Simulation summary

According to rev-vdW-DF2, an ordered monolayer of the thiol C18H38S (R-SH → RS* + H*, R = octadecyl, H* on a surface anion) on bare rutile TiO2(110) (2.61 molecules/nm², 1 per cell) (remark: this kind of calculation missed its lab check; sensitive to the slab's thickness) has a d<sub>SAM</sub> (top uncoated-surface atom to top adsorbate atom, excl. H) of 11.4 angstrom.
At the r2SCAN with HSE06 band edges level, interstitial Al in monoclinic ZrO<sub>2</sub> in P2<sub>1</sub>/c (growth conditions chosen to minimise the dopant's formation energy, Al chemical potential -0.49 eV referenced to the element) (remark: a lower state may be missing; not checked against measurements) shows a formation energy at the VBM for charge state +3 of -8.90 eV, a formation energy at the VBM for charge state +1 of -0.29 eV and a formation energy with the Fermi level at midgap of -1.09 eV.
At the RPBE on rescaled PBEsol geometries level, the step edge parallel to [1-10] between (110) terraces of Cu in Fm-3m (non-reconstructed (9 9 -1) vicinal slab, 1 ML step height, 16.1 Å terrace width) (remark: the same calculation in r2SCAN+rVV10 missed its lab check; not converged with the slab's thickness or the k-mesh) shows a step energy per repeat unit along the edge of -8 meV and a step energy per unit length of -3.1 meV/Å.
At the ωB97M-V//ωB97X-D3(BJ) level, fragmentation of a free PI molecule into P⁺ + I⁻ by inelastic electron scattering (remark: not checked against measurements) shows a thermodynamic threshold (T = 0 K) of 9.45 eV.
According to ωB97M-V//ωB97X-D3(BJ), gaseous SnH2Et (name: ethyldihydridotin) has a ΔE<sub>relax</sub> (cation, neutral geometry → cation geometry) of -0.80 eV and an anion energy change on optimisation from the neutral molecule's geometry of -0.55 eV.
At the r2SCAN+rVV10//rev-vdW-DF2 level, the elementary step TaBr* + H* → Ta* + HBr* on Al<sub>3</sub>Ta(110) with Al termination (remark: this method puts whole depositions too far uphill) shows a reaction energy at infinite separation of the adsorbed species of 2.40 eV.
At the r2SCAN+rVV10 level, Se on Sn's site in free-standing monolayer SnSe (puckered) (remark: the same atoms are lower as another defect; such values missed their lab check) shows a (+2/0) CTL above the VBM of -0.17 eV, a (+2/0) CTL below the CBM of 1.56 eV and a vacuum-referenced (+2/0) charge transition level of -4.82 eV.
At the ωB97M-V//ωB97X-D3(BJ) level, the gas-phase ion-pair formation e⁻ + Ir(NMe2)2 → Ir(NMe2)⁺ + NMe2⁻ + e⁻ (remark: not checked against measurements; a ground state's spin is unsure) shows a thermodynamic threshold (T = 0 K) of 10.10 eV.
According to ωB97M-V//ωB97X-D3(BJ), gaseous MoEtCl3 (name: trichloro(ethyl)molybdenum) has a Mo 4d contribution to the hole orbital after ionisation without geometry relaxation of 68 %, a Cl 3p contribution to the hole orbital after ionisation without geometry relaxation of 26 % and a r<sub>rms</sub> of the orbital vacated on vertical ionisation of 1.6 angstrom.
According to r2SCAN + Landauer transport, hcp Ru asymmetric 86° GB (8 -9 1 5)/(4 -3 -1 -15) with interstitial O (site ranked 89 of 143 by stability with a machine-learned interatomic potential (1 = most stable), 0.97 solute atoms/nm²) (remark: this method missed its lab check on pure metals' clean boundaries; may depend on the cell's size) has an excess specific resistance relative to the clean boundary of 0.060 fΩ m², a specific resistance of 0.874 fΩ m², a ⟨R⟩ for electrons impinging from the (8 -9 1 5) grain of 56.1 %, a ⟨R⟩ for electrons impinging from the (4 -3 -1 -15) grain of 61.7 % and an area-normalized Landauer conductance of 0.6740 ×10¹⁵ S/m².
According to scalar-relativistic CCSD(T), an isolated system of one neutral technetium atom and one neutral antimony atom (b = 0 trajectory on the lowest electronic state found, as a function of relative translational energy) (remark: not checked against measurements) has a distance of closest approach at 1 eV of 2.001 angstrom, a distance of closest approach at 3 eV of 1.906 angstrom, a distance of closest approach at 10 eV of 1.732 angstrom and a distance of closest approach at 100 eV of 1.223 angstrom.
At the harmonic transition-state theory on RPBE//rev-vdW-DF2 level, the reaction CH3* + O* → CH2* + OH* on W(110) shows a log10(k<sub>f</sub>/s⁻¹) at 200 °C, per site at unit coverages of -1.3, a log10(k<sub>f</sub>/s⁻¹) at 300 °C, per site at unit coverages of 1.2, a log10(k<sub>f</sub>/s⁻¹) at 400 °C, per site at unit coverages of 3.0 and a log10 of the backward rate constant in site⁻¹ s⁻¹ at 300 °C and unit coverages of 8.8.
According to rev-vdW-DF2, the band of the bend of CH bonded to two C and Hf (the 6th highest in wavenumber of 6 such; 3 modes per cell) at the reacting site after the step O-Hf(C5H5)(NMe2)2* → O-HfH(C5H5)(NMe2)* + MeN=CH2 (earlier: HfCp(NMe2)3 binds at O-H and loses NMe2 as HNMe2) on low-cristobalite SiO<sub>2</sub>(101) (single-silanol coverage: 4.9 nm⁻²) (simulation cell of 1.6 nm²) (remark: not checked against measurements; the product may have lower forms) has an I<sub>IR</sub> per cell (E ⊥ surface) of 56 km/mol.
At the LAK on r2SCAN geometries level, a Ga atom (neighbours O at 1.87, 1.87 and 1.90 Å; H at 1.58 Å; nearest metal Ga at 2.81 Å; 1.58 Å from the defect) at an O vacancy holding one H (charge -1; as H on metal; the missing O was bonded to 1 Ga and 2 Zn; nearest metals Ga at 1.8 Å, Zn at 2.3 Å, Zn at 2.7 Å, In at 3.1 Å and Ga at 3.8 Å) in amorphous InGaZnO<sub>4</sub> with a low mass density of 4.75 g cm⁻³ (remark: such values missed their lab check; a learned potential made the glass; metals trap two of the electrons, and in HSE06 such forms are almost never as stable as charge +1) shows a C_Q(⁷¹Ga) of 25.0 MHz and a quadrupolar asymmetry of 0.49.
At the r2SCAN level, CaRh2P2 in I4/mmm (r2SCAN structure) shows a v<sub>F</sub> (Fermi-surface average) of 3.78 ×10⁵ m/s.
At the optB88-vdW//rev-vdW-DF2 level, the reaction (CH3)2NNH2* → N(CH3)2* + NH2* on N-terminated ε-TaN(10-11) (remark: not checked against measurements) shows a reaction energy at infinite separation of the adsorbed species of -3.35 eV.